Simulation summary

Formula, Space group, Case, Functional, Remark, Result, observed
Sn2SiGe3, P3m1, "neutral Sn monovacancy (site 2 of 2), simulation box of 24 atoms", GGA-PBEsol, -, mean radial shift ⟨Δr⟩ of the defect's first neighbours (negative if inward) -0.406 Å; largest displacement magnitude among host-lattice atoms 0.592 Å, -
(10-10)-oriented Ti2HfN3 surface, P-3m1, 5.4 Å thick film, MACE-MPA-0 (machine-learned potential), -, specific surface energy 2.60 J/m^2, -
AlGaP2, P-4m2, "neutral P monovacancy, simulation box of 32 atoms", GGA-PBE, doubtful, total spin moment m_s of the cell 0.475 μ_B; largest local magnetic moment (spin contribution) 0.042 μ_B, -
Ca4Se3O, Pm-3m, -, MACE-MPA-0 (machine-learned potential), doubtful: the cell and its end members may not have kept one structure, alloy formation enthalpy from the Fm-3m parent compounds CaSe and CaO 253.8 meV per atom, -
bismuth oxyselenide, I4/mmm, "neutral Bi monovacancy, vs. pure elements, 25 atoms/cell", MACE-MPA-0 (machine-learned potential), -, defect formation energy 3.65 eV, -
wurtzite aluminium nitride, -, "C-for-N substitution, x_C = 5.56%", HSE06@PBE, doubtful, computed E_gap (HOMO-LUMO) 1.344 eV, -
TaNb3O8, Cmmm, -, GGA-PBE, -, formation energy per atom -2.55 eV atom⁻¹, -
(0 1 0)-oriented Al2Ga2Sr surface, Imm2, 4.5 Å thick film, GGA-PBE, -, workfunction 3.41 eV, -
In2Sc3N5, I4/mmm, -, r²SCAN, -, unit-cell edge length a 3.229 Å; c-axis length 23.00 Å; mass density 6.019 g/cc; mean nearest-neighbor separation 2.255 Å; avg. distance from In to its 6 NNs 2.300 Å, -
Nb2ZrHfN4, Pmm2, -, GGA-PBEsol, -, mass density 9.695 g/cc; mean nearest-neighbor separation 2.207 Å; avg. distance from Zr to its 6 NNs 2.265 Å; avg. distance from Hf to its 6 NNs 2.246 Å, -
GaB3Sb2P2, Cmm2, -, MS2, -, computed bandgap 0.21 eV, -
La2C2IBr, -, "neutral antisite Br on the I sublattice in a sheet, simulation box of 24 atoms", DFT-LDA, doubtful, workfunction 5.25 eV, -
AlScN2, P4/mmm, -, PET-MAD-S 1.6+D3(BJ) (machine-learned potential), -, formation energy per atom -1.75 eV atom⁻¹, -
SnGe7C4, Cm, "Sb-for-Ge substitution (site 1 of 7), sublattice concentration 1/21", GGA-PBEsol, -, N(E) within ~0.4 eV of E_F 0.118 states/eV per atom, -
(10-10)-oriented CoCdO2 surface, R-3m, 5.3 Å thick film, r²SCAN, doubtful: it includes the strain energy of another functional's geometry, specific surface energy 0.90 J/m^2, -
GeSi2N4, Pm, -, GGA-PBE, doubtful: it includes the strain energy of another functional's geometry, formation energy per atom -0.79 eV atom⁻¹, -
Ta2S5, Pmmn, -, GGA-PBEsol, doubtful: the gap is so narrow that the bands may be inverted, orientationally averaged effective hole mass (harmonic average) 0.848 m0, -
tungsten(IV) telluride, R3m, "2D sheet, 3L", rVV10, doubtful, EA 3.95 eV, -
Ag8NaK3S6, Cm, -, PET-OMAD-S (machine-learned potential), -, Hill-averaged shear modulus G_H 9.53 GPa; Young's modulus E in the Hill approximation 26.22 GPa; largest normal-mode wavenumber at the simulation cell's Brillouin-zone center 274.4 1/cm; alloy formation enthalpy from the C2/m parent compounds K2Ag4S3 and Na2Ag4S3 6.275 meV per atom; polycrystalline Poisson's ratio ν (Hill average) 0.376; aggregate compressional wave velocity V_P 3.064 km/s, -
(1 0 0)-oriented Ni5Pt surface, C2/m, 18.4 Å thick film, GGA-PBEsol, -, N(E) within ~0.2 eV of E_F 1.659 states/eV per atom; spin polarization near the Fermi level -76.80 %; largest local magnetic moment (spin contribution) 0.821 μ_B, -
(1 0 0)-oriented magnesium metasilicate surface, C2/m, 12.6 Å thick film, HSE06@PBE, -, VBM depth below vacuum 9.10 eV, -
(11-20)-oriented AlGaNP surface, R3m, 3.5 Å thick film, GGA-PBE, -, VBM depth below vacuum 5.84 eV, -
chalcopyrite SnMgAs2, I-42d, "neutral As interstitial, vs. pure elements, 32 atoms/cell", GGA-PBEsol, doubtful, defect formation energy 1.71 eV, -
(10-10)-oriented wurtzite indium monophosphide surface, -, 10.9 Å thick film, revPBE+D3(BJ), doubtful: it includes the strain energy of another functional's geometry, specific surface energy 0.82 J/m^2, "InP (F-43m): surface energy 0.86 J/m² (single crystal, (110) face, indentation bend fracture)"
(11-20)-oriented lanthanum copper oxysulfide surface, P-6m2, 8.0 Å thick film, SCAN, -, EA 1.41 eV, -
Ti3AlN4, P-43m, "neutral Al vacancy, 32-atom cell", r²SCAN, -, mean radial shift ⟨Δr⟩ of the defect's first neighbours (negative if inward) 0.304 Å; largest displacement magnitude among host-lattice atoms 0.304 Å, -
hexagonal caesium magnesium chloride, -, "neutral Cl monovacancy, simulation box of 30 atoms", GGA-PBE, -, total spin moment m_s of the cell 0.999 μ_B; largest local magnetic moment (spin contribution) 0.047 μ_B, -
orthorhombic barium metatitanate, -, "neutral Ba monovacancy, biaxial ε_∥ = -2.4% on (001), 30 atoms/cell", GGA-PBEsol, "doubtful: the moment doesn't fit the electron count, so bands are partly filled on this k-mesh", total spin moment m_s of the cell 1.677 μ_B; largest local magnetic moment (spin contribution) 0.133 μ_B, -
La2FeO2S2, C2/m, "(010) surface, 5.8 Å film", GGA-PBEsol, -, largest local magnetic moment (spin contribution) 3.253 μ_B, -
Al4As3P, Pm, -, GGA-PBE, -, atomic volume 22.8 Å³ per atom, -
(1 0 0)-oriented Pd2CaAs2 surface, I4/mmm, 8.6 Å thick film, r²SCAN, doubtful: it includes the strain energy of another functional's geometry, specific surface energy 0.86 J/m^2, -
Hf2S2SeTe, P3m1, "I substituting for Te, 1 in 4", rev-vdW-DF2, -, N(E) within ~0.4 eV of E_F 0.297 states/eV per atom, -